Simulation summary

optB86b-vdW gives a (10-10)-oriented hexagonal ZrO surface (d_slab = 16.7 Å) a DOS within ~0.2 eV of E_F of 0.380 states/eV per atom. r²SCAN predicts that a (110)-oriented Pd3NbMg2 surface [#123] (d_slab = 6.2 Å) has a DOS within ~0.2 eV of E_F of 0.537 states/eV per atom. HSE06 gives a (11-20)-oriented film of NiCoFe3 (about 7 Å thick, with ruthenium in place of the outermost iron) a DOS within ~0.2 eV of E_F of 0.358 states/eV per atom, a spin polarization near E_F of -22.39 % and a maximum spin magnetic moment on a single atom of 3.223 μB. MVS predicts that a (10-10)-oriented AlPt2Y surface [#194] (d_slab = 11.2 Å) (remark: doubtful) has a DOS within ~0.2 eV of E_F of 0.538 states/eV per atom. HISS gives a (001)-oriented BiInAg surface [#71] (d_slab = 17.6 Å) (remark: doubtful) a DOS within ~0.2 eV of E_F of 0.349 states/eV per atom. r²SCAN gives a (101)-oriented Al3FeMn2 surface [#123] (d_slab = 10.8 Å) a DOS within ~0.2 eV of E_F of 0.584 states/eV per atom, a spin polarization near E_F of -17.75 % and a maximum spin magnetic moment on a single atom of 3.860 μB. r²SCAN predicts that Cu4NaS4 [#164] has a DOS within ~0.2 eV of E_F of 0.249 states/eV per atom. HSE12 gives Ga2Cu4LaCa2 [#12] a DOS within ~0.2 eV of E_F of 0.394 states/eV per atom. HSE06 gives a (110)-oriented film of ZnCoMn2 (approximately 8 Å thick) a DOS within ~0.2 eV of E_F of 0.296 states/eV per atom, a spin polarization near E_F of -2.49 % and a maximum spin magnetic moment on a single atom of 4.107 μB. r²SCAN predicts that a (0001)-oriented film of SnCu3 (about 8 Å thick, with aluminum in place of the outermost tin) has a DOS within ~0.2 eV of E_F of 0.450 states/eV per atom. HSE06 predicts that a (11-20)-oriented Ga2Zn2Pt2Mg surface [#166] (d_slab = 6.5 Å) has a DOS within ~0.2 eV of E_F of 0.339 states/eV per atom. MS1 predicts that a (110)-oriented WV2HfN2 surface [#99] (d_slab = 8.7 Å) has a DOS within ~0.2 eV of E_F of 0.609 states/eV per atom. r2SCAN+rVV10 gives a (100)-oriented Ga5Co2La surface [#71] (d_slab = 4.0 Å) a DOS within ~0.2 eV of E_F of 0.648 states/eV per atom. r²SCAN predicts that a (10-10)-oriented Mo3V3Sb2 surface [#155] (d_slab = 4.1 Å) has a DOS within ~0.2 eV of E_F of 0.758 states/eV per atom. r2SCAN+SOC gives a (11-20)-oriented Ta4C2SbAs surface [#187] (d_slab = 8.3 Å) a DOS within ~0.2 eV of E_F of 0.508 states/eV per atom. vdW-DF-cx gives the (11-20) surface of SrIr2CuGa4 [R-3m] (4.2 Å film) (remark: doubtful) a DOS within ~0.2 eV of E_F of 0.448 states/eV per atom.